DFT results

Compound & System & Functional & Remark & out-of-plane electric field E$_{film}$ (negative if opposed to the polarization P) [MV/cm] \\
\hline
short-circuited Pt(111)/wurtzite Al$_{0.67}$Sc$_{0.33}$N(0001)/Pt(111) capacitor & 8 cation planes thick, ordered alloy with zigzag chains of the rarer cation, fcc Pt strained to fit the film, single domain, with In in place of all the outermost cations at its top interface, polarized away from the top interface & r2SCAN+rVV10 & not checked against measurements; an interface reacted & -2.7 \\
P4mm PbTiO$_{3}$(001) ferroelectric capacitor with SrO-terminated SrRuO$_{3}$(001) top and bottom electrodes in short circuit & 17 cation planes thick, ending in TiO2, cubic perovskite SrRuO3 strained to fit the film, abrupt single-domain model, with Nb in place of all the outermost cations at its top interface, polarized away from the top interface, reached by spontaneous reversal from the opposite polarity & PBEsol on r2SCAN+rVV10 geometries & not checked against measurements; sensitive to the k-mesh; carriers spilled into the film in r2SCAN+rVV10, so barriers and fields reflect a pinned band edge, not the interface & -1.7 \\